DFT results

compound & system & functional & remark & minimum Al–N bond length [angstrom] & largest bonded Al–N distance [angstrom] & aluminum–nitrogen bond distance to the adsorbate [angstrom] \\
\hline
AlN(0001) with 0.75 F per top-layer Al atom & surface Al atom (bonded to 3 N, and to N of the adsorbate; 1.6 Å below the adsorbate-free surface's top heavy atom) beside intact adsorbed SiMe3(NMe2), at a coverage of 1.00/nm² & r²SCAN+rVV10 & the slab has an unscreened polarization field; a bond of the surface opens & 1.90 & 1.92 & 2.08 \\